First-principles data

crystal & space group & system & functional & remark & result \\
\hline
BiHf2LiO6 & P4/mmm, No. 123 & - & r²SCAN & doubtful & hole eff. mass (directional harmonic avg.) 1.690 m0 \\
FeH2MnO4 & Pmc2_1, No. 26 & at a pressure of 6 GPa & SevenNet-0 (machine-learned potential) & - & V/N 8 Å3/atom \\
arsenic telluride & - & 2D slab, strained -0.8% along both in-plane axes & PBE0@PBE & - & theoretical minimum direct energy gap 1.790 eV \\
cubic CsPbBr3 & Pm-3m & +2.25% shear strain between [001] and [110] & PBE+SOC & doubtful: the differences between the cells may be largely numerical noise or rounding & electron band mass 0.11 m0 \\